the reaction SiH4* → SiH3* + H* on Ni/Si-terminated NiSi(111) precovered with 1.7 CH2CHCH2 per nm², 1.16 nm² cell; harmonic transition-state theory on optB88-vdW//rev-vdW-DF2 (remark: the same calculation in rev-vdW-DF2 missed its lab check on clean surfaces' barriers; it may split as it lands); log10 kf(200 °C) in s⁻¹ 11.0; log10 kf(300 °C) in s⁻¹ 11.2; log10 kf(400 °C) in s⁻¹ 11.3
elementary step CH3CH2I* → CH2CH2I* + H* on I-covered Rh(111) with 5.0 preadsorbed I atoms per nm², surface cell area 1.01 nm²; harmonic transition-state theory on r²SCAN+rVV10//rev-vdW-DF2 (remark: the same calculation in rev-vdW-DF2 missed its lab check on clean surfaces' barriers; the slab's lower magnetic state isn't used); log10 kf(200 °C) in s⁻¹ 1.9; log10 kf(300 °C) in s⁻¹ 3.7; log10 kf(400 °C) in s⁻¹ 5.0; log10 of the reactive sticking probability at 300 °C, assuming no blocking by the layer -7.0
the reaction C2H5* → CH3CH* + H* on Al/Cu-terminated η2-CuAl(001) (axes b < c < a); harmonic transition-state theory on r²SCAN+rVV10//rev-vdW-DF2 (remark: the same calculation in rev-vdW-DF2 missed its lab check on barriers); log10 kf(200 °C) in s⁻¹ -5.5; log10 kf(300 °C) in s⁻¹ -2.4; log10 kf(400 °C) in s⁻¹ -0.1; log10 of the reverse rate constant in s⁻¹ at 300 °C, per site at unit coverages 3.5
the reaction CH3CH2I* → CH3CHI* + H* on Ru(0001) precovered with 5.9 Cl per nm², 1.02 nm² cell; harmonic transition-state theory on rev-vdW-DF2 (remark: this method missed its lab check on clean surfaces' barriers; the barrier may be too high, as the path starts above the reactants' lowest state); log10 kf(200 °C) in s⁻¹ 3.8; log10 kf(300 °C) in s⁻¹ 5.3; log10 kf(400 °C) in s⁻¹ 6.3; log10 of the reverse rate constant in s⁻¹ at 300 °C, per site at unit coverages 7.6
bond cleavage in Si2Cl6* yielding SiCl2SiCl3* and Cl* on the Co/Si-terminated (100) facet of CoSi decorated with Si adatoms at 13.7 nm⁻², surface cell area 1.17 nm²; harmonic transition-state theory on rev-vdW-DF2 (remark: this method missed its lab check on clean surfaces' barriers; may be too fast, as any rise to the separated fragments isn't counted); log10 kf(200 °C) in s⁻¹ 8.2; log10 kf(300 °C) in s⁻¹ 8.9; log10 kf(400 °C) in s⁻¹ 9.4; log10 γ at 300 °C, γ = reaction probability per gas-surface collision -3.1
surface step NH3* + Br* → NH2* + HBr* on an Mo(321) slab carrying 6.3 preadsorbed Br atoms per nm², surface cell area 1.11 nm²; harmonic transition-state theory on r²SCAN+rVV10//rev-vdW-DF2 (remark: the same calculation in rev-vdW-DF2 missed its lab check on clean surfaces' barriers; the layer rearranges into a higher form than its reference, and a lower one may exist); log10 of the forward rate constant in site⁻¹ s⁻¹ at 200 °C and unit coverages -5.2; log10 of the forward rate constant in site⁻¹ s⁻¹ at 300 °C and unit coverages -2.1; log10 of the forward rate constant in site⁻¹ s⁻¹ at 400 °C and unit coverages 0.1
reaction Ir(C2H4)2(Cp)* + H* → Ir(C2H4)2* + CpH* on Ir(211) precovered with 5.5 H per nm², surface cell area 1.82 nm²; harmonic transition-state theory on rev-vdW-DF2 (remark: this method missed its lab check on clean surfaces' barriers; an adsorbate's ring lies on the surface, and has nearly left its metal; an earlier saddle may be higher; may be too fast, as any rise to the separated fragments isn't counted); log10 of the forward rate constant in site⁻¹ s⁻¹ at 200 °C and unit coverages 5.8; log10 of the forward rate constant in site⁻¹ s⁻¹ at 300 °C and unit coverages 7.1; log10 of the forward rate constant in site⁻¹ s⁻¹ at 400 °C and unit coverages 8.0
reaction (Cp)* → cyclo[CCHCHCHCH]* + H* on Si-terminated hexagonal MoSi2(10-11); harmonic transition-state theory on rev-vdW-DF2 (remark: this method missed its lab check on barriers); log10 kf(200 °C) in s⁻¹ 0.8; log10 kf(300 °C) in s⁻¹ 2.8; log10 kf(400 °C) in s⁻¹ 4.2; log10 of the reverse rate constant in s⁻¹ at 300 °C, per site at unit coverages -2.6
reaction Ru(dmbd)(CO)3* → Ru(CH3C(CH2)C(CH2)CH2)(CO)3* + H* on Al-terminated RuAl(100) precovered with 6.2 CH3 per nm², 1.61 nm² cell, dmbd: 2,3-dimethylbutadiene; harmonic transition-state theory on r²SCAN+rVV10//rev-vdW-DF2 (remark: the same calculation in rev-vdW-DF2 missed its lab check on clean surfaces' barriers; the barrier may be too high, as the path starts above the reactants' lowest state; may be too fast, as any rise to the separated fragments isn't counted); log10 kf(200 °C) in s⁻¹ -9.4; log10 kf(300 °C) in s⁻¹ -6.1; log10 kf(400 °C) in s⁻¹ -3.7; log10 of the reactive sticking probability at 300 °C, assuming no blocking by the layer -17.4
reaction Cu(hfac)(vtms)* → Cu(hfac)* + vtms* on Al-terminated θ-CuAl2(001) precovered with 1.6 hfac per nm², 1.83 nm² cell, hfac: hexafluoroacetylacetonate, vtms: vinyltrimethylsilane, SiC5H12; harmonic transition-state theory on optB88-vdW//rev-vdW-DF2 (remark: the same calculation in rev-vdW-DF2 missed its lab check on clean surfaces' barriers; the surface itself rearranges; the layer rearranges into a higher form than its reference, and a lower one may exist; may be too fast, as any rise to the separated fragments isn't counted; further bonds break past the saddle); log10 kf(200 °C) in s⁻¹ 4.7; log10 kf(300 °C) in s⁻¹ 6.3; log10 kf(400 °C) in s⁻¹ 7.5; log10 of the reactive sticking probability at 300 °C, assuming no blocking by the layer 0.0
reaction Hf(N(CH3)2)2CpN* + H* → Hf(N(CH3)2)CpN* + HN(CH3)2* on Hf/N-terminated HfN(100); harmonic transition-state theory on optB88-vdW//rev-vdW-DF2 (remark: the same calculation in rev-vdW-DF2 missed its lab check on barriers; a much lower path may exist); log10 of the forward rate constant in site⁻¹ s⁻¹ at 200 °C and unit coverages -9.7; log10 of the forward rate constant in site⁻¹ s⁻¹ at 300 °C and unit coverages -5.6; log10 of the forward rate constant in site⁻¹ s⁻¹ at 400 °C and unit coverages -2.8; log10 of the reverse rate constant in s⁻¹ at 300 °C, per site at unit coverages -2.1
isomerization of cyclic CCHCHCHCH(ads) to CHCHCHCCH(ads) over Co/Si-terminated CoSi2 (110); harmonic transition-state theory on optB88-vdW//rev-vdW-DF2 (remark: the same calculation in rev-vdW-DF2 missed its lab check on barriers; the saddle is mainly another motion than the bond's breaking); log10 kf(200 °C) in s⁻¹ 1.5; log10 kf(300 °C) in s⁻¹ 3.5; log10 kf(400 °C) in s⁻¹ 5.0; log10 of the reverse rate constant in s⁻¹ at 300 °C -0.1
Al(N(CH3)2)3* → Al(N(CH3)2)2* + N(CH3)2* on Al-terminated NiAl(100); harmonic transition-state theory on r²SCAN+rVV10//rev-vdW-DF2 (remark: the same calculation in rev-vdW-DF2 missed its lab check on barriers); log10 kf(200 °C) in s⁻¹ 5.7; log10 kf(300 °C) in s⁻¹ 7.1; log10 kf(400 °C) in s⁻¹ 8.0; log10 of the reverse rate constant in s⁻¹ at 300 °C, per site at unit coverages 4.4; log10 γ at 300 °C, γ = reaction probability per gas-surface collision 0.0
Ti(N(CH3)2)4* → Ti(N(CH3)2)3* + N(CH3)2* on the Si/Ti-terminated Ti5Si3(0001) surface; harmonic transition-state theory on rev-vdW-DF2 (remark: this method missed its lab check on barriers; the program warned about an electronic state); log10 kf(200 °C) in s⁻¹ 6.0; log10 kf(300 °C) in s⁻¹ 7.0; log10 kf(400 °C) in s⁻¹ 7.7; log10 of the reverse rate constant in s⁻¹ at 300 °C, per site at unit coverages -4.2; log10 γ at 300 °C, γ = reaction probability per gas-surface collision 0.0
elementary step cyclo[CH(SiH2)CHCHCHCH]_ads → cyclo[CH(SiH)CHCHCHCH]_ads + H_ads at the Si-terminated Mo5Si3(110) surface; harmonic transition-state theory on RPBE//rev-vdW-DF2; log10 kf(200 °C) in s⁻¹ 8.0; log10 kf(300 °C) in s⁻¹ 8.9; log10 kf(400 °C) in s⁻¹ 9.5; log10 of the reverse rate constant in s⁻¹ at 300 °C, per site at unit coverages 7.4
the reaction CH3CHC* → CH2CHC* + H* on Si/Ti-terminated C54-TiSi2(131) (axes a < b < c); harmonic transition-state theory on RPBE//rev-vdW-DF2; log10 kf(200 °C) in s⁻¹ 8.4; log10 kf(300 °C) in s⁻¹ 9.2; log10 kf(400 °C) in s⁻¹ 9.7; log10 of the reverse rate constant in s⁻¹ at 300 °C, per site at unit coverages 10.7
the reaction ZrCpCl3* + AlI2* → ZrCpCl2* + AlClI2* on Al-terminated D023-ZrAl3(110); harmonic transition-state theory on optB88-vdW//rev-vdW-DF2 (remark: the same calculation in rev-vdW-DF2 missed its lab check on barriers); log10 of the forward rate constant in site⁻¹ s⁻¹ at 200 °C and unit coverages 9.7; log10 of the forward rate constant in site⁻¹ s⁻¹ at 300 °C and unit coverages 10.2; log10 of the forward rate constant in site⁻¹ s⁻¹ at 400 °C and unit coverages 10.5; log10 of the reverse rate constant in s⁻¹ at 300 °C, per site at unit coverages 6.7
SiH2Cl2* → SiHCl2* + H* step on Si-terminated Mo3Si(110) at a CO precoverage of 3.0 nm⁻², surface cell area 1.35 nm²; harmonic transition-state theory on r²SCAN+rVV10//rev-vdW-DF2 (remark: the same calculation in rev-vdW-DF2 missed its lab check on clean surfaces' barriers; an adsorbed state may be short-lived; it may split as it lands); log10 kf(200 °C) in s⁻¹ 11.1; log10 kf(300 °C) in s⁻¹ 11.5; log10 kf(400 °C) in s⁻¹ 11.8
reaction Ni(CH2CHCH2)2* → Ni(CH2CHCH2)(CH2CHCH)* + H* on Ni-terminated δ-Ni2Si(100) (axes b < a < c) precovered with 13.4 Si per nm², surface cell area 1.05 nm²; harmonic transition-state theory on r²SCAN+rVV10//rev-vdW-DF2 (remark: the same calculation in rev-vdW-DF2 missed its lab check on clean surfaces' barriers; the surface itself rearranges; may be too fast, as any rise to the separated fragments isn't counted); log10 kf(200 °C) in s⁻¹ -0.1; log10 kf(300 °C) in s⁻¹ 2.2; log10 kf(400 °C) in s⁻¹ 3.8; log10 γ at 300 °C, γ = reaction probability per gas-surface collision 0.0
the reaction CH3CHNH* → CH3CNH* + H* on Pt(111); harmonic transition-state theory on r²SCAN+rVV10//rev-vdW-DF2 (remark: the same calculation in rev-vdW-DF2 missed its lab check on barriers); log10 kf(200 °C) in s⁻¹ 7.4; log10 kf(300 °C) in s⁻¹ 8.6; log10 kf(400 °C) in s⁻¹ 9.4; log10 of the reverse rate constant in s⁻¹ at 300 °C, per site at unit coverages 2.3; log10 γ at 300 °C, γ = reaction probability per gas-surface collision 0.0